Simulation summary

Q: What does r²SCAN+rVV10 give for a free-standing Hf$_{0.5}$Zr$_{0.5}$O$_2$ slab (parent phase: monoclinic P21/c, orientation: (010), cation layers: 6) (Hf and Zr in alternate planes, at +3% biaxial strain, bare) (remark: this method missed its lab check)?
A: The interlayer relaxation between cation layers 1 and 2 relative to the bulk (numbered from the surface, averaged over both faces) is -7.8 %, the interlayer relaxation between cation layers 2 and 3 relative to the bulk (numbered from the surface, averaged over both faces) is 2.5 % and the interlayer relaxation between cation layers 3 and 4 relative to the bulk (numbered from the surface, averaged over both faces) is -0.5 %.

Task: estimate the r²SCAN+rVV10 result for a free-standing (011) film of 8 cation layers cut from polar orthorhombic (Pca21) HfO2 (polar axis c, 1×2 cell, with 3 × (OH⁻ added on the positive face and H⁺ added on the negative face) per 74 Å² cell) (remark: not checked against measurements; it may have no barrier to the lower form; only metastable).
Answer: cation interlayer relaxation Δd_1,2 vs. bulk (counted from the P+ surface) -19.3 %, cation interlayer relaxation Δd_2,3 vs. bulk (counted from the P+ surface) 6.1 %, cation interlayer relaxation Δd_3,4 vs. bulk (counted from the P+ surface) -4.1 %, cation interlayer relaxation Δd_4,5 vs. bulk (counted from the P+ surface) -1.0 %, cation interlayer relaxation Δd_5,6 vs. bulk (counted from the P+ surface) 0.0 % and cation interlayer relaxation Δd_6,7 vs. bulk (counted from the P+ surface) 0.6 %